When In at the fcc Cu Σ27(115)[11̄0] symmetric tilt grain boundary (one impurity atom per 1.00 nm²) is calculated with r²SCAN (remark: this method missed its lab check), the minimum segregation energy over all sites, relative to a substitutional site in bulk Cu (negative if bound) is -0.66 eV.
We ran r²SCAN on F at the Cu/TiN coincidence phase boundary with (111) planes facing each other and Ti-terminated TiN (1 solute per 0.66 nm², 4:3 surface unit cell match, twist angle 30°, TiN strain -2.4% and -2.4%) (remark: not checked against measurements; an idealized interface, with no sites tried inside the TiN) and found that its minimum segregation energy over all sites, relative to a substitutional site in bulk Cu (negative if bound) is -1.63 eV.
When Zr at the coherent Cu(111)/bilayer h-BN interface (1 solute per 0.66 nm², 1:1 surface unit cell match, twist angle 0°, BN strain 0.7% and 0.7%) is calculated with rev-vdW-DF2 (remark: not checked against measurements; an idealized interface, with no sites tried inside the BN), the minimum segregation energy over all sites, relative to a substitutional site in bulk Cu (negative if bound) is -0.36 eV.
When vanadium at the coincidence interface of copper (111) with silicon-terminated 3C-SiC(111) (solute on the most open Cu site, one per 0.72 nm², 13:9 cell match, 13.9° rotation, SiC strain -1.4% and -1.4%) is calculated with r²SCAN (remark: not checked against measurements; an idealized interface, with no sites tried inside the SiC), the ΔE_seg (bulk Cu substitutional reference, negative = exothermic segregation) is -0.37 eV.
We ran PBEsol on Sc impurity at the coincidence-matched Cu(111)/Ta(110) (bcc) heterointerface (area per solute 0.78 nm², surface cell ratio 14:10, relative rotation 10.2°, residual Ta strain 3.1% / -2.7%) (remark: not checked against measurements; an idealized interface, with no sites tried inside the Ta) and found that its minimum segregation energy over all sites, relative to a substitutional site in bulk Cu (negative if bound) is -0.29 eV.
When Y at the Cu/α-Al₂O₃ coincidence phase boundary, (111) plane of Cu against the Al-terminated (0001) plane of α-Al₂O₃ (most stable interstitial configuration, interfacial area of 0.72 nm² per solute, 13:4 surface-cell matching, rotated 13.9°, strains of -4.2% and -4.2% applied to Al₂O₃) is calculated with r²SCAN (remark: not checked against measurements; an idealized interface, with no sites tried inside the Al2O3; the cell's two interfaces act on each other across the thin layer; a lower, rearranged form isn't counted), the ΔE_seg (bulk Cu substitutional reference, negative = exothermic segregation) is -1.98 eV.